DFT results

At the r2SCAN+rVV10 level, a neutral Pt vacancy in Rh2Pt [P-3m1] (27-atom cell) shows a density of states within about 0.4 eV of the Fermi level of 1.409 states/eV per atom.

At the SevenNet-l3i5 (machine-learned potential) level, AcBi2Li2Rb [C2/m] shows a volume of 35.7 Å³/atom.